Simulation summary

r²SCAN predicts that an In atom (bonded to 6 O; to 5 O without the defect; 3.60 Å from the defect) at an O vacancy (charge +2; the missing O was bonded to 2 In, 1 Ga and 1 Zn; nearest metals Ga at 2.3 Å, In at 2.3 Å, In at 2.5 Å, Zn at 2.7 Å and In at 3.6 Å) in amorphous In-Ga-Zn oxide (In:Ga:Zn = 4:1:1) (remark: such values missed their lab check, which had only other elements; a learned potential made the glass; includes a lasting rearrangement of the glass) has a quadrupole coupling C_Q of ¹¹⁵In of -170 MHz and a field-gradient asymmetry η of 0.84.